Compound, Case, Method, Remark, Rh 3d5/2 core-level binding energy relative to E_F (calibrated against one experimental peak) [eV], Rh 3d5/2 core-level shift with respect to the substrate line [eV], Initial-state contribution to the Rh 3d5/2 core-level shift relative to the substrate peak [eV], Rh 3d5/2 final-state shift vs. the substrate line [eV]
clean Rh(111) surface, "surface Rh atom (bonded to 9 Rh, and to Cl of the adsorbate; level with the adsorbate-free surface's top heavy atom; one of 5 alike) beside the adsorbed product of the step MoOCl4 → MoOCl3* + Cl*, adsorbed at an areal density of 1.01/nm²", r2SCAN ΔSCF on r2SCAN+rVV10 geometries, "its lab check passed, but had no case like this; the product may have lower forms", 306.88, -0.34, -0.40, 0.06